Calculated properties

Calculations on a surface Al atom (bonded to 6 O, and to Al of the adsorbate; 3.1 Å below the adsorbate-free surface's top heavy atom) beside the adsorbed product of the step O-H* + (O)2AlCl* → (O)3Al* + HCl (earlier: AlCl3 monomer binds at O-H and loses Cl as HCl, then the grafted group loses Cl as HCl to another O-H) on α-Al2O3 (0001) (hydroxylated, bridging OH: 15.3 nm⁻²) (surface coverage 0.73 nm⁻²) with r2SCAN ΔSCF on r2SCAN+rVV10 geometries (remark: its lab check passed, but had no case like this; the product may have lower forms) yield a core-level Al 2p3/2 binding-energy shift (relative to the substrate's own line) of 0.12 eV, an initial-state part of the Al 2p3/2 shift (relative to the substrate's own line) of 0.16 eV and a final-state (screening) part of the Al 2p3/2 shift (relative to the substrate's own line) of -0.04 eV.

Calculations on a surface Al atom (bonded to 6 Ru and 3 Al, and to Cl of the adsorbate; level with the adsorbate-free surface's top heavy atom) beside reacted WOCl4 (split into Cl3OW (on Al and Ru) and Cl (on Al and Ru)) on bare RuAl(110) surface (surface coverage 1.00 nm⁻²) with r2SCAN ΔSCF on r2SCAN+rVV10 geometries (remark: its lab check passed, but had no case like this; other products may be lower) yield a core-level Al 2p3/2 binding-energy shift (relative to the substrate's own line) of 0.58 eV, an initial-state part of the Al 2p3/2 shift (relative to the substrate's own line) of 0.74 eV and a final-state (screening) part of the Al 2p3/2 shift (relative to the substrate's own line) of -0.16 eV.

With HSE06 ΔSCF on r2SCAN+rVV10 geometries, we obtain for an Al atom (in CH3Al; bonded to C, and to 3 N of the surface) of the adsorbed product of the step N-H* + N-AlMe2* → (N)2AlMe* + CH4 (earlier: AlMe3 monomer binds at N-H and loses Me as CH4) on AlN(10-10), with one NH2 on each top Al and one H on each top N (coverage 1.08 per nm²) (remark: its lab check passed, but had no case like this; the product may have lower forms) a core-level Al 2p3/2 binding-energy shift (relative to the substrate's own line) of 0.15 eV.

Calculations on an Al atom (bonded to 3 Br, and to O of the surface) of intact adsorbed AlBr3 on SiO2(101) (α-cristobalite, single SiOH: 4.9 nm⁻²) (surface coverage 0.61 nm⁻²) with HSE06 ΔSCF on r2SCAN+rVV10 geometries (remark: not checked against measurements) yield a core-level Al 2p3/2 binding-energy shift (relative to Al bonded to 3 Br in gaseous AlBr3) of -1.37 eV.

With r2SCAN ΔSCF on r2SCAN+rVV10 geometries, we obtain for a surface Al atom (bonded to 6 Ni and 4 Al, and to Cl of the adsorbate; level with the adsorbate-free surface's top heavy atom; one of 3 alike) beside reacted PCl3 (split into P (on Al and Ni) and 3 × Cl (on Al and Ni)) on bare NiAl(110) surface (surface coverage 1.08 nm⁻²) (remark: its lab check passed, but had no case like this; other products may be lower) a core-level Al 2p3/2 binding-energy shift (relative to the substrate's own line) of 0.38 eV, an initial-state part of the Al 2p3/2 shift (relative to the substrate's own line) of 0.57 eV and a final-state (screening) part of the Al 2p3/2 shift (relative to the substrate's own line) of -0.19 eV.